- BaSrSc6Ti2Os6Sb2 [Pmm2]: r2SCAN meta-GGA crystal density 8.62 g/cc, formation energy ΔEcp relative to the most competing phases 15 meV per atom, crystal binding energy relative to isolated atoms 5.78 eV per atom, D(EF) 0.43 per eV per atom